DFT results

According to r2SCAN+rVV10, trigonal Mo₃S₂Se₄ in #164 (remark: without LO-TO splitting) has a highest phonon wavenumber at q = 0 (without LO–TO splitting) of 394 1/cm.
According to DFT (PBEsol), hexagonal HfZr₂ in #191 (remark: without LO-TO splitting) has a highest phonon wavenumber at q = 0 (without LO–TO splitting) of 166 1/cm.